DFT results

| compound | symmetry | system | method | result | expt. |
|---|---|---|---|---|---|
| Al2 Be1 O4 | #186 | - | the Bethe-Salpeter equation (on r²SCAN's bands) | binding energy of the lowest singlet exciton by the Bethe-Salpeter equation 0.587 eV; height of the first bright exciton above the lowest singlet 0.000 meV; separation of the lowest singlet from the first that isn't dark 0.000 meV; total oscillator strength of the first bright exciton 5.03 per nm³; best-polarised oscillator strength of the first bright exciton 7.5 per nm³; height of the lowest singlet exciton above the lowest triplet 84.5 meV | - |
| O6 Si1 Sr1 Te1 | #163 | gap: HSE06 | the Bethe-Salpeter equation (on r²SCAN's bands) | binding energy of the lowest singlet exciton by the Bethe-Salpeter equation 1.214 eV; height of the first bright exciton above the lowest singlet 409 meV; total oscillator strength of the first bright exciton 0.54 per nm³; best-polarised oscillator strength of the first bright exciton 0.8 per nm³; height of the lowest singlet exciton above the lowest triplet 294.4 meV | - |
| C1 Li2 O3 | #36 | - | the Bethe-Salpeter equation (on r²SCAN's bands) | binding energy of the lowest singlet exciton by the Bethe-Salpeter equation 3.836 eV; height of the first bright exciton above the lowest singlet 2246 meV; separation of the lowest singlet from the first that isn't dark 1775 meV; total oscillator strength of the first bright exciton 1.71 per nm³; best-polarised oscillator strength of the first bright exciton 5.1 per nm³; height of the lowest singlet exciton above the lowest triplet 287.7 meV | - |
| Br3 Cs1 Pb1 | #12 | - | the Bethe-Salpeter equation (on r²SCAN's bands) | binding energy of the lowest singlet exciton by the Bethe-Salpeter equation 0.569 eV; separation of the lowest singlet from the first that isn't dark 0.000 meV; height of the lowest singlet exciton above the lowest triplet 371.9 meV | Br3 Cs1 Pb1 (Pnma): exciton binding energy 37 meV |